| compound | space group | system | functional | remark | result |
|---|---|---|---|---|---|
| (110) CaPb surface | P4/mmm | slab thickness = 5.0 Å | LDA | - | N(E) within ~0.2 eV of EF 0.564 states/eV per atom |
| BaPdSn | P213 | - | r2SCAN | - | N(E) within ~0.4 eV of EF 0.346 states/eV per atom |
| Zr2TaSe5Te | Cm | 2D sheet, 1-layer | r²SCAN+D3(BJ) | doubtful | WF 5.01 eV |
| PtNi3 | P63/mmc | lithium atom occupying a nickel lattice site, 1 in every 18 substituted | PBEsol | - | N(E) within ~0.4 eV of EF 1.518 states/eV per atom; DOS spin polarization near EF -54.52 %; total magnetic moment per cell 13.53 μB; maximum local spin moment 0.717 μB |
| TiTaW2Co12 | Amm2 | hafnium atom occupying a tungsten lattice site (site 1 of 2), 1 in every 4 substituted | PBEsol | - | N(E) within ~0.4 eV of EF 1.069 states/eV per atom |
| Ti2MoAl3 | - | (100)-cut slab, ca. 8 Å thick, in the ordered crystal's own setting, outermost Al sites occupied by Ga | LDA | - | WF 4.30 eV |
| (001) GeSi2O6 surface | C2/c | slab thickness = 9.0 Å | HSE06 | - | calculated lowest direct bandgap 4.146 eV |
| Sc4SiAsS2 | P2/m | Zn substituting for Si, 1 in 4 | r2SCAN | - | a 6.543 Å; lattice parameter b 3.747 Å; cell length c 6.617 Å; ⟨dNN⟩ (dopant site, 6-fold coordination) 2.724 Å; relative change in volume per atom -0.339 % |
| Cu2HgGeS2Te2 | Fmm2 | (110) surface, 8.7 Å film | r2SCAN | doubtful: the cells may differ in a second way, such as a distortion that only some of them made, so their differences needn't come from the stated change | EA 4.81 eV |
| K2CdGeSe4 | - | (100)-cut slab, slab thickness of about 8 Å, surface indexed in the ordered cell | LDA | - | EA 4.18 eV |
| Sr3Pd4Sb4 | Immm | - | r2SCAN | - | N(E) within ~0.4 eV of EF 0.444 states/eV per atom |
| (100) CaCu2GaGe surface | Imm2 | slab thickness = 12.0 Å | HSE06 | doubtful: it includes the strain energy of another functional's geometry | specific surface energy 1.00 J/m^2 |
| Nb4ZnSnC2 | P-6m2 | - | r2SCAN | - | a 3.195 Å; cell length c 13.75 Å; mass density 7.921 g/cm³; nearest-neighbor distance averaged over all atoms 2.367 Å; minimum atomic pair distance r_min 2.173 Å |
| Ag2AlBO4 | I-4 | lead atom occupying an aluminum lattice site, 1 in every 4 substituted | HSE06 | - | calculated largest Eg near the Fermi energy 1.033 eV; calculated HOMO-LUMO gap 0.450 eV; total magnetic moment per cell 1 μB; maximum local spin moment 0.133 μB |
| Cr3MoFe2 | Amm2 | - | MACE-MPA-0 (machine-learned potential) | - | V/N 12.5 Å^3/atom |
| Hg4Zn3Se2Te5 | Cm | Li substituting for Hg (site 3 of 4), 1 in 12 | PBEsol | - | calculated HOMO-LUMO gap 0.000 eV |